a mean-field microkinetic model on r2SCAN+rVV10//rev-vdW-DF2 (worse than guessing on published processes) gives thermal ALD growth of rhodium on Rh(111) using Rh(acac)(CO)2–O2–NH3 cycles (doses: 10 Pa for 2 s then 100 Pa for 10 s then 100 Pa for 10 s, with 5 s purges, acac: acetylacetonate) (remark: this model missed its lab check; depends on steps whose barriers are unknown; the model has no sink for the precursor's carbon, so any that stays limits growth; the slab's lower magnetic state isn't used; self-limited growth, with solid C favoured) a net growth per cycle of rhodium at a deposition temperature of 100 °C of 0.18 atoms/nm².

a mean-field microkinetic model on r2SCAN+rVV10//rev-vdW-DF2 (worse than guessing on published processes) predicts that thermal ALD of RhSi on Si-terminated MnP-type RhSi(011) (axes b < a < c) from Rh(CH2CHCH2)3, then SiH2Cl2 (doses: 10 Pa for 2 s then 100 Pa for 10 s, with 5 s purges) (remark: this model missed its lab check; growth from the precursor alone may be false; the precursor already loosens a ligand as it lands; the model has no sink for the precursor's carbon, so any that stays limits growth; some by-products' volatility is assumed; unlimited, CVD-like growth from an endless supply of gas, with solid C favoured) has a net growth per cycle of rhodium at a deposition temperature of 400 °C of 3.9 atoms/nm² and a net growth per cycle of silicon at a deposition temperature of 400 °C of 4.0 atoms/nm².